r²SCAN+rVV10 gives substitutional H on the O site in vanadium dioxide(R) (on 1 of 16 sublattice sites) a DOS near E<sub>F</sub> (about ±0.4 eV) of 0.404 states/eV per atom, a degree of spin polarisation around E<sub>F</sub> of 99.80 %, a net spin magnetization integrated over the cell of 9 μ_B and a largest local magnetic moment (spin contribution) of 1.130 μ_B.
DFT (LDA) predicts that AlWMo<sub>3</sub>Nb (Cm, no. 8) has a DOS near E<sub>F</sub> (about ±0.4 eV) of 0.728 states/eV per atom.
r²SCAN+SOC predicts that Pd<sub>2</sub>Mg (Pnma, no. 62) has a DOS near E<sub>F</sub> (about ±0.4 eV) of 0.320 states/eV per atom.
rVV10 predicts that substitutional Cl on the Se site (site 5 of 5) in W<sub>3</sub>NbSe<sub>5</sub>Te<sub>3</sub> (P1, no. 1) (on 1 of 10 sublattice sites) has a DOS near E<sub>F</sub> (about ±0.4 eV) of 0.391 states/eV per atom.
hybrid DFT (HSE06) predicts that a neutral W vacancy defect (next to 8 W) in MoW<sub>7</sub> (Im-3m, no. 229) (32-site supercell) has a DOS near E<sub>F</sub> (about ±0.4 eV) of 0.353 states/eV per atom.
DFT (PBEsol) predicts that a neutral Sr vacancy defect in PtCoSr<sub>2</sub>N (P4/mmm, no. 123) (30-site supercell) has a DOS near E<sub>F</sub> (about ±0.4 eV) of 0.556 states/eV per atom.
v2-sregTM gives Y substituting for Ca in Ca2AgCu3Sn4 (C222) (1 in 6) (remark: doubtful) a DOS near E<sub>F</sub> (about ±0.4 eV) of 0.376 states/eV per atom.
DFT (LDA) predicts that substitutional P on the Se site (site 3 of 3) in WSe<sub>6</sub>ICl<sub>6</sub> (P-1, no. 2) (on 1 of 12 sublattice sites) has a DOS near E<sub>F</sub> (about ±0.4 eV) of 0.528 states/eV per atom.
DFT (r2SCAN) predicts that a neutral vanadium vacancy defect (site 1 of 2) in V<sub>2</sub>W<sub>2</sub>S<sub>7</sub>Se (Cm, no. 8) (24-site supercell) (remark: doubtful: the cell, or its vacuum, may be too small for this result) has a DOS near E<sub>F</sub> (about ±0.4 eV) of 0.189 states/eV per atom, a degree of spin polarisation around E<sub>F</sub> of 22.56 %, a net spin magnetization integrated over the cell of 1.05 μ_B and a largest local magnetic moment (spin contribution) of 0.638 μ_B.
optB86b-vdW predicts that Ag<sub>3</sub>Au<sub>12</sub>Cr (P4/mmm, no. 123) has a DOS near E<sub>F</sub> (about ±0.4 eV) of 0.365 states/eV per atom, a degree of spin polarisation around E<sub>F</sub> of 8.73 % and a largest local magnetic moment (spin contribution) of 3.661 μ_B.
hybrid DFT (HSE06) gives a neutral C vacancy defect in V<sub>3</sub>C<sub>2</sub> (R-3c, no. 167) (40-site supercell) a DOS near E<sub>F</sub> (about ±0.4 eV) of 0.389 states/eV per atom.
DFT (r2SCAN) gives substitutional Pb on the Hf site (site 1 of 3) in Zr<sub>2</sub>Hf<sub>5</sub>N<sub>7</sub> (I4/mmm, no. 139) (dopant: Pb, 10%) a DOS near E<sub>F</sub> (about ±0.4 eV) of 0.300 states/eV per atom.
SOGGA predicts that CoW (P6<sub>3</sub>/mmc, no. 194) has a DOS near E<sub>F</sub> (about ±0.4 eV) of 0.925 states/eV per atom.
DFT (PBEsol) predicts that Ta substituting for Ti in CaTi2O4 (Cmcm) (1 in 12) has a DOS near E<sub>F</sub> (about ±0.4 eV) of 0.409 states/eV per atom.
DFT (LDA) gives a neutral W-on-Se antisite defect (site 6 of 6) in a sheet of WZrPdSe<sub>6</sub> (27-site supercell) a DOS near E<sub>F</sub> (about ±0.4 eV) of 0.343 states/eV per atom.
BEEF-vdW predicts that TlWOBr<sub>4</sub> (C2/m, no. 12) has a DOS near E<sub>F</sub> (about ±0.4 eV) of 0.583 states/eV per atom.
DFT (r2SCAN) predicts that Pd<sub>3</sub>PtMg<sub>2</sub> (Cmmm, no. 65) has a DOS near E<sub>F</sub> (about ±0.4 eV) of 0.447 states/eV per atom.
DFT (LDA) predicts that a neutral Sn-on-Ge antisite defect (next to 3 Si and 1 Sn) in Sn<sub>2</sub>Si<sub>4</sub>C<sub>3</sub>Ge<sub>3</sub> (P1, no. 1) (24-site supercell) has a DOS near E<sub>F</sub> (about ±0.4 eV) of 0.190 states/eV per atom.
r²SCAN+SOC gives Ti4WGe3 (I4/mcm) a DOS near E<sub>F</sub> (about ±0.4 eV) of 0.671 states/eV per atom.
r²SCAN+SOC predicts that a neutral Pd-on-Mg antisite defect in ZnPdMgSr (R3m, no. 160) (32-site supercell) has a DOS near E<sub>F</sub> (about ±0.4 eV) of 0.435 states/eV per atom.
vdW-DF2 gives Sn<sub>3</sub>In<sub>2</sub>Ni<sub>6</sub>Sb (Pmm2, no. 25) a DOS near E<sub>F</sub> (about ±0.4 eV) of 0.696 states/eV per atom.
DFT (r2SCAN) gives a neutral Cr vacancy defect in Ga<sub>4</sub>Cr (Im-3m, no. 229) (25-site supercell) a DOS near E<sub>F</sub> (about ±0.4 eV) of 0.364 states/eV per atom.
DFT (r2SCAN) gives SnRu<sub>5</sub>Sc<sub>6</sub> (C2/m, no. 12) a DOS near E<sub>F</sub> (about ±0.4 eV) of 0.401 states/eV per atom.
DFT (PBEsol) predicts that a neutral Al-on-Ta antisite defect in AlCoIrTa (P4mm, no. 99) (32-site supercell) has a DOS near E<sub>F</sub> (about ±0.4 eV) of 0.631 states/eV per atom.